DFT results

| crystal | symmetry | system | method | remark | result |
|---|---|---|---|---|---|
| amorphous InGaZnO4 cooled from the melt at 270 K/ps | - | In atom (with a share of the trapped electrons; neighbours O at 2.09, 2.27, 2.28 and 2.39 Å; nearest metal Zn at 2.77 Å; 1.59 Å from the defect) at an O vacancy (charge 0; the missing O was bonded to 1 In, 1 Ga and 2 Zn; nearest metals In at 1.6 Å, Zn at 1.8 Å, Ga at 2.3 Å, Zn at 2.8 Å and Ga at 3.4 Å) | r2SCAN | not checked against measurements; a learned potential made the glass; with the core hole its sign may differ | initial-state In 1s binding-energy shift (relative to its element's mean in the defect-free film) 0.26 eV; initial-state In 1s binding-energy shift (relative to the same atom without the defect) 0.06 eV |
| rhodium monosilicide (RhSi) | Pnma | (111) face, outer planes as cut: Si/Rh/Rh/Si at depths of 0.0/0.8/1.1/1.9 Å, axes: 5.6 × 3.1 × 6.4 Å | rev-vdW-DF2 | not checked against measurements; the surface reconstructs far from this termination | work function 4.95 eV |
| gas-phase dissociative ionization e⁻ + BMe2(NSi2H6) → BMe(NSi2H6) + CH3⁺ + 2 e⁻ | - | - | CCSD(T)//ωB97X-D3(BJ) | not checked against measurements | thermochemical threshold energy at 0 K 14.12 eV |
| wurtzite-type AlN with magnesium substituted on 16.7% and silicon on 16.7% of the cation sites | - | (0001) film at -3% biaxial strain, one quasi-random Al32Mg8Si8N48 cell | r2SCAN | not checked against measurements | longitudinal sound speed along c at open circuit 11.39 km/s |
| the reaction RuCp(CO)2* → Ru(CO)2* + (Cp)* on Ru(10-15) | - | - | rev-vdW-DF2 | - | Ru-C distance in the transition state (breaking bond) 2.61 Å; magnitude of the transition state's imaginary frequency (rigid slab) 79 cm-1; net Bader charge on the adsorbate in the transition state -0.83 e; zero-point correction to the forward barrier 0.02 eV |
| the gas-phase reaction In(OMe)3 + H2S → In(OMe)2(SH) + MeOH | - | - | transition-state theory on r²SCAN-D4//PBE0-D3(BJ) | not checked against measurements; the reactants first form a complex; the barrier from the reactants' complex may be much higher | log10 of the rate per molecule in s⁻¹ under 100 Pa of the co-reactant (400 °C) 6.5 |
| free-standing (0001)-cut membrane of corundum-structured Al2O3 (R-3c) comprising 8 cationic layers | - | indexed on a 4.8 × 4.8 × 13.0 Å cell, with 1 × (O added as a peroxide) on each face per 20 Å² cell | one-shot HSE06 on r²SCAN+rVV10 orbitals and geometries | not checked against measurements; the k-mesh can miss a band edge | ionisation energy (mean of both faces) 8.10 eV; electron affinity (mean of both faces) 2.13 eV; computed band gap (counting any surface states) 5.98 eV |
| the reaction MoO(C6H6)* → MoO* + C6H6* on Mo(321) | - | - | r²SCAN+rVV10//rev-vdW-DF2 | this method puts whole depositions too far uphill | reaction energy (each species adsorbed separately) 0.21 eV |
| normal-density SiO2 continuous random network generated by bond switching | - | one H2 molecule | PBE0-D3(BJ) on r²SCAN+rVV10 geometries | the same calculation in r2SCAN+rVV10 missed its lab check on average over such films; the glass is a bond-switching model; in some cells what the saddle joins is unconfirmed | barrier to permeation (highest point of the easiest path through the glass, relative to the free gas, median over 5 cells) 0.15 eV; barrier to diffusion (highest point of the easiest path through the glass, relative to the lowest site, median over 5 cells) 0.31 eV |
| diffusion of the As interstitial or interstitialcy along the Σ7 (321)[-111] symmetric tilt grain boundary in diamond-cubic Si | - | charge 0 | PBEsol | not checked against measurements | segregation energy from the same defect in bulk Si (negative if bound) -2.83 eV |
| NiSi | Pnma | He migration by the interstitial mechanism, on the way He takes a site of Si and pushes that atom out, at the highest saddle for diffusion in three dimensions, He next to 2 Ni and 1 Si, host Si displaced off the lattice sites | r2SCAN | rough, from a coarse k-mesh | relaxation volume 12.6 Å³ |
| isolated Cr atom on unsupported graphene with a divacancy whose rim has 4 C sites occupied by N | - | where it lands | r²SCAN+rVV10 | this method missed its lab check | distance from the sheet's mid-plane 0.00 Å |